PtAs (P63/mmc), (10-10) surface, 6.7 Å film by EV93 → work function 4.5 eV
Fe2Ni3Al3 (Amm2) by HISS → density of states within about 0.4 eV of the Fermi level 0.187 states/eV per atom, spin polarisation near the Fermi level 21.17 %, largest spin moment on one atom 3.376 μB
Lu3ScO6 (R-3), Cd substituting for Sc (site 1 of 2), 1 in 4 by r2SCAN → net spin moment of the cell 1 μB, largest spin moment on one atom 0.099 μB
Zr4TiZn5(101) surface (#123), film 12.7 angstroms in thickness by PBEsol → work function 4.0 eV
Hf4In2BN (#164), lead substitutional on indium (Pb_{In}), substitution level 1/8 by HSE06 → substitution energy 0.2 eV
Cs2AgF5 (#123) by HSE06 → energy of formation -2.0 eV per atom
TiTe3 (P21/m) by r2SCAN+D3(BJ) → volume 27 Å³ per atom
Ta15Ru (Pm-3m), neutral Ru-on-Ta antisite (site 4 of 4), 32-atom cell, Ru-rich by TM (remark: doubtful: it includes the strain energy of another functional's geometry) → defect formation energy -0.9 eV
FeRhSe2 (#115), two-dimensional structure, 3-layer-thick film by PBEsol+DMFT → largest lasting moment of a d shell in the paramagnet 0.477 μB, largest instantaneous moment of a d shell 1.963 μB, mass enhancement of the quasiparticles 1.402
FeZn2Al6 (#189), neutral zinc vacancy defect (Vac_{Zn}), 27-atom simulation cell by LDA → density of states within about 0.4 eV of the Fermi level 0.500 states/eV per atom
CoNiCu3Al5 (P4mm), Zn substituting for Al (site 5 of 5), 1 in 20 by r2SCAN → density of states within about 0.4 eV of the Fermi level 0.212 states/eV per atom, spin polarisation near the Fermi level 8.04 %, net spin moment of the cell 2.406 μB, largest spin moment on one atom 0.829 μB
Ga3Al3B2P8 (#160) by PET-OMat-S (machine-learned potential) → elastic constant C44 47.50 GPa, Poisson's ratio (Hill average) 0.252, Vickers hardness (empirical estimate) 8.040 GPa
Ti2Nb4CN5 (#1), neutral niobium vacancy defect (Vac_{Nb}) (site 1 of 4), 36-atom simulation cell by r2SCAN → density of states within about 0.4 eV of the Fermi level 0.358 states/eV per atom
Au2Rh2Ge2Se5S3 (#8) by MACE-MPA-0 (machine-learned potential) → volume 21 Å³ per atom
Co2Pt, (110) thin film, ~7 Å thick ({100} of the parent cubic lattice), outermost Co replaced by Fe by BEEF-vdW → density of states within about 0.2 eV of the Fermi level 1.152 states/eV per atom, spin polarisation near the Fermi level -63.15 %, largest spin moment on one atom 2.936 μB
MnGaGe (#129) by N12 → density of states within about 0.4 eV of the Fermi level 0.642 states/eV per atom, spin polarisation near the Fermi level -12.14 %, largest spin moment on one atom 2.219 μB [experiment: ordered moment 1.66 μB (Cu2Sb type, for Mn, M(I) site)]
Na6MgSn2 (#12) by LDA → density of states within about 0.2 eV of the Fermi level 0.128 states/eV per atom
MgPd7Sb2As2 (#12) by optB88-vdW → density of states within about 0.4 eV of the Fermi level 0.449 states/eV per atom
PdZn3 (#139) by r2SCAN → energy of formation -0.4 eV per atom
ZrTi2Pt3Si3 (#156) by SevenNet-0 (machine-learned potential) → shear modulus (Hill average) 20.39 GPa, Young's modulus (Hill average) 58.59 GPa, elastic constant C11 180.5 GPa, elastic constant C12 139.8 GPa, elastic constant C13 141.5 GPa, elastic constant C33 184.1 GPa
Ni2ZrGe2 (#139), silicon substitutional on germanium (Si_{Ge}), substitution level 1/10 by r2SCAN → lattice constant a 3.828 Å, lattice constant c 9.919 Å, mean distance from the doped site to its 5 nearest neighbours 2.260 Å, change in volume per atom -0.753 %
Y4N3 (#166) by HISS → density of states within about 0.2 eV of the Fermi level 0.229 states/eV per atom
TaZn3 (#194) by optB86b-vdW → density of states within about 0.4 eV of the Fermi level 0.372 states/eV per atom
SrPbSe2 (P4/mmm) by PBEsol → bulk modulus 50 GPa
MoGeSi (P4/mmm), (110) surface, 6.9 Å film by LDA (remark: doubtful: it includes the strain energy of another functional's geometry) → surface energy 2.3 J/m²
Fe3Co2 (#139), neutral antisite cobalt on the iron sublattice (Co_{Fe}) (next to 8 Co), 25-atom simulation cell by r2SCAN → mean outward shift of the defect site's first shell of neighbours -0.007 Å, largest shift of a host atom 0.007 Å
GaAl3P2Sb2(010) surface (#8), film 8.2 angstroms in thickness by r2SCAN+D3(BJ) (remark: doubtful: it includes the strain energy of another functional's geometry) → surface energy 0.8 J/m²
Ni3Si4(11-20) surface (#166), film 5.4 angstroms in thickness by HSE06 (remark: doubtful: it includes the strain energy of another functional's geometry) → surface energy 1.7 J/m²
TiSi2C3 (Imm2) by PBEsol → calculated band gap 0.9 eV
Na2TlBiI6 (#146), neutral iodine vacancy defect (Vac_{I}) (site 1 of 2), 30-atom cell, chemical potentials of the pure elements by SevenNet-l3i5 (machine-learned potential) → defect formation energy 1.3 eV
Ba2Zr3O8(110) surface (#12), film 17.2 angstroms in thickness by r2SCAN → surface energy 0.9 J/m²
SrCa5O6 (#12) by rigid-ion Morse (force field) → bulk modulus 110 GPa